[GGA-PBEsol] monoclinic PbSnMgTe3 (C2, no. 5): volume = 30.3 Å³ per atom